{"compound": "La₈Sn₅P", "space_group": "I-4", "system": "Sb_Sn (site 1 of 2), substituted fraction x = 1/10", "method": "r2SCAN+SOC", "substitution energy [eV]": -0.96}
{"compound": "Ga₃AlN₃P", "space_group": "R3m", "system": "C_N, substituted fraction x = 1/12", "method": "HSE06", "remark": "doubtful: it includes the strain energy of another functional's geometry", "substitution energy [eV]": 3.02}
{"compound": "Ta₂Co", "space_group": "I4/mcm", "system": "Si_Co, substituted fraction x = 1/8", "method": "PBEsol", "substitution energy [eV]": -0.92}
{"compound": "Cs₃CdCl₅", "space_group": "I4/mcm", "system": "In_Cd, substituted fraction x = 1/4", "method": "r2SCAN", "substitution energy [eV]": 1.30}
{"compound": "beta-silver gallium oxide", "system": "Pb_Ga, substituted fraction x = 1/8", "method": "PBEsol", "substitution energy [eV]": 2.99}
{"compound": "Ni₂B (dinickel boride)", "space_group": "I4/mcm", "system": "Fe_Ni, substituted fraction x = 1/16", "method": "LDA", "remark": "doubtful: it includes the strain energy of another functional's geometry", "substitution energy [eV]": 0.33}
{"compound": "CdZn₅Se₃Te₃", "space_group": "Cm", "system": "Li_Zn (site 3 of 5), substituted fraction x = 1/15", "method": "HSE06", "remark": "doubtful: it includes the strain energy of another functional's geometry", "substitution energy [eV]": 0.32}
{"compound": "Np2Pd2In", "space_group": "P4/mbm", "system": "Sn substituting for In, 1 in 6", "method": "r2SCAN", "remark": "not the ground state; doubtful: it includes the strain energy of another functional's geometry", "substitution energy [eV]": -1.60}
{"compound": "Nb₃Mo₅", "space_group": "Im-3m", "system": "Sn_Nb, substituted fraction x = 1/12", "method": "MACE-MPA-0 (machine-learned potential)", "substitution energy [eV]": 0.99}
{"compound": "A15 V3Au", "space_group": "Pm-3n", "system": "La substituting for V, 1 in 24", "method": "PBEsol", "substitution energy [eV]": 2.43}
{"compound": "Zn2SiO5", "space_group": "Cm", "system": "Cu substituting for Zn, 1 in 8", "method": "HSE06", "substitution energy [eV]": 2.19}
{"compound": "Ba₂ScZrO₆", "space_group": "Fm-3m", "system": "S_O, substituted fraction x = 1/18", "method": "r2SCAN", "substitution energy [eV]": 3.03}
{"compound": "anticotunnite magnesium silicide", "system": "Cd_Mg (13-fold site), substituted fraction x = 1/32", "method": "AM05", "remark": "doubtful: it includes the strain energy of another functional's geometry", "substitution energy [eV]": 0.59}
{"compound": "Ta₃Ti₂VC₆", "space_group": "P-1", "system": "Sn_Ta (site 2 of 2), substituted fraction x = 1/6", "method": "PET-MAD-S 1.6 (machine-learned potential)", "substitution energy [eV]": 5.10}
{"compound": "MgZrIrCo", "space_group": "F-43m", "system": "Ni substituting for Co, 1 in 8", "method": "LDA", "remark": "doubtful: it includes the strain energy of another functional's geometry", "substitution energy [eV]": 0.21}
{"compound": "orthorhombic lanthanum gallate", "system": "Hg_Ga, substituted fraction x = 1/8", "method": "r2SCAN", "substitution energy [eV]": 6.83}
{"compound": "anosovite-type tantalum(V) nitride", "system": "Re_Ta (site 2 of 2), substituted fraction x = 1/18", "method": "HSE06", "substitution energy [eV]": 4.55}
{"compound": "Ag₂TeS", "space_group": "P1", "system": "Pt_Ag (site 3 of 4), substituted fraction x = 1/16", "method": "PBEsol", "substitution energy [eV]": -0.07}
{"compound": "MnFe", "space_group": "P-6m2", "system": "Al_Fe, substituted fraction x = 1/18", "method": "r2SCAN+rVV10", "substitution energy [eV]": -0.63}
{"compound": "Hf₂TaS₄Te₂", "space_group": "P3m1", "system": "Sb_Te (next to 3 Ta), substituted fraction x = 1/8", "method": "LDA", "remark": "doubtful: it includes the strain energy of another functional's geometry", "substitution energy [eV]": 0.76}
{"compound": "K₂MoO₃S", "space_group": "P-1", "system": "F_S, substituted fraction x = 1/4", "method": "r2SCAN+D3(BJ)", "remark": "doubtful: it includes the strain energy of another functional's geometry", "substitution energy [eV]": -1.35}
{"compound": "SrGaP", "space_group": "Pnma", "system": "As substituting for P, 1 in 8", "method": "r2SCAN-L", "remark": "doubtful: it includes the strain energy of another functional's geometry", "substitution energy [eV]": 0.02}
{"compound": "AgInS₂ (AIS)", "space_group": "Pmn2₁", "system": "As_S (next to 1 Ag and 3 In), substituted fraction x = 1/16", "method": "MACE-MPA-0 (machine-learned potential)", "substitution energy [eV]": 0.51}
{"compound": "Ta₄Pt₅Ge₅", "space_group": "P1", "system": "Si_Ge (9-fold site), substituted fraction x = 1/10", "method": "SevenNet-l3i5+D3(BJ) (machine-learned potential)", "substitution energy [eV]": -0.25}
{"compound": "CaPd₂Ga₃", "space_group": "P6/mmm", "system": "Al_Ga, substituted fraction x = 1/18", "method": "r2SCAN", "substitution energy [eV]": -0.23}
{"compound": "YB₆ (yttrium hexaboride)", "space_group": "Pm-3m", "system": "Sn_Y, substituted fraction x = 1/8", "method": "TM", "remark": "doubtful: it includes the strain energy of another functional's geometry", "substitution energy [eV]": 4.41}
{"compound": "black phosphorus", "system": "N_P, substituted fraction x = 1/24", "method": "r2SCAN+D3(BJ)", "substitution energy [eV]": 0.73}
{"compound": "Ga₆Al₂NP₇", "space_group": "R3m", "system": "S_P (site 3 of 7), substituted fraction x = 1/21", "method": "r2SCAN", "substitution energy [eV]": 0.20}
{"compound": "Y₂Rh₃Au", "space_group": "R-3m", "system": "Pd_Au, substituted fraction x = 1/4", "method": "r2SCAN", "substitution energy [eV]": -0.20}
{"compound": "Ge₈Si₅C₃", "space_group": "Cm", "system": "As_Si (site 1 of 5), substituted fraction x = 1/15", "method": "PBEsol", "substitution energy [eV]": 0.45}
{"compound": "WMo₃SSe₇", "space_group": "Pm", "system": "Fe_Mo (site 1 of 3), substituted fraction x = 1/12", "method": "r2SCAN+rVV10", "substitution energy [eV]": 2.89}
{"compound": "BaSrGe₃", "space_group": "C2/c", "system": "Bi_Ge (site 2 of 3), substituted fraction x = 1/18", "method": "HSE06", "substitution energy [eV]": -0.19}